Simulation summary

compound; case; functional; remark; switching barrier [meV per formula unit]
ZrO₂ in the polar orthorhombic Pca2_1 structure with Al replacing 6.25% and Ga replacing 6.25% of the cations, charge-balanced by vacancies on 3.12% of the O sites; zero stress, one Zr₂₈Al₂Ga₂O₆₂ SQS supercell, best unconstrained minimum-energy path found for switching 32 f.u.; DFT (PBEsol); "not checked against measurements; the polar phase is strongly distorted; the saddle is unconfirmed"; 54.6